DFT results

| Crystal | Space group | System | Theory | Remark | Result |
|---|---|---|---|---|---|
| β-silicon nitride | P63/m, no. 176 | O_N-P_Si complex, charge +1, spin 1/2, on the N site with 3 Si at a mean 1.73 Å, about Cs symmetry, nucleus: Si with 4 N at 1.71 to 1.79 Å, 2.76 Å from the atom with the most spin, mean of 2 alike | HSE06 | this charge is never the stable one | N↑ − N↓ in the atom's Voronoi cell 0.002 electrons; s-orbital spin population in the atom's PAW sphere 0.001 electrons; l = 1 component of the spin population in the atom's PAW sphere 0.001 electrons; atomic d spin population ρd (PAW sphere) 0.001 electrons |
| Si (silicon) | - | Nb_Si, charge 0, spin 1/2, about D2d symmetry, nucleus: Si with 4 Si at 2.34 to 2.36 Å, 3.88 Å from the atom with the most spin, mean of 8 alike | PBEsol on HSE06 geometries | - | N↑ − N↓ in the atom's Voronoi cell 0.012 electrons |
| m-hafnia | - | Va_O-Va_O complex, charge -1, spin 1/2, on the O site with 4 Hf at a mean 2.20 Å and the O site with 4 Hf at a mean 2.20 Å, about Ci symmetry, nucleus: Hf with 7 O at 2.04 to 2.24 Å, 4.05 Å from the atom with the most spin, mean of 2 alike | HSE06 | - | N↑ − N↓ in the atom's Voronoi cell 0.002 electrons; atomic d spin population ρd (PAW sphere) 0.001 electrons |
| 4H-silicon carbide | - | Ti_Si, 4H polytype, charge -1, spin 1/2, on the quasi-cubic site of Si, about C1 symmetry, nucleus: Si with 4 C at 1.84 to 1.90 Å, 3.18 Å from the atom with the most spin, the lower in isotropic coupling's size of 2 such | PBEsol on HSE06 geometries | not fully relaxed; sensitive to the k-mesh | N↑ − N↓ in the atom's Voronoi cell 0.015 electrons |
| quartz (silica) | P3221, no. 154 | C_Si-H_i complex, charge 0, spin 1/2, about C1 symmetry, nucleus: Si with 4 O at 1.61 to 1.65 Å, 2.66 Å from the atom with the most spin | HSE06 | this charge is never the stable one | N↑ − N↓ in the atom's Voronoi cell 0.004 electrons; s-orbital spin population in the atom's PAW sphere 0.001 electrons; l = 1 component of the spin population in the atom's PAW sphere 0.002 electrons; atomic d spin population ρd (PAW sphere) 0.001 electrons |